Simulation summary

When interstitial H near the interface of amorphous SiO2 on amorphous InGaZnO4 (0.9 Å into the amorphous InGaZnO4 from interface 1, bonded to 1 O at charge +1, bonded to 2 Ga at charge -1) is calculated with HSE06 (remark: one site in one model; a metastable level; the glass itself may hold the carrier; this method missed its lab check; includes rebonding), the vertical transition level relative to the a-InGaZnO4 valence band maximum, q = 0 → -1 is 3.48 eV, the E(q = -1, geometry of q = 0) − E(q = -1, relaxed geometry) is 1.80 eV, the vertical transition level relative to the a-InGaZnO4 valence band maximum, q = -1 → 0 is 0.14 eV, the E(q = 0, geometry of q = -1) − E(q = 0, relaxed geometry) is 1.54 eV and the mass-weighted distortion ΔQ (0/-1) is 10.0 amu^½ Å.